Computed values

Formula, Symmetry, Case, Method, Remark, IP (HSE06) [eV], HSE06 electron affinity [eV]
NaTbCdTe3, Cmcm, (010)-oriented surface, "HSE06, as a correction to r2SCAN+rVV10", 4f levels left out, 4.60, 2.54
ZrGeTe3, Pnma, (001)-oriented surface, "HSE06, as a correction to r2SCAN+rVV10", -, 4.87, 4.47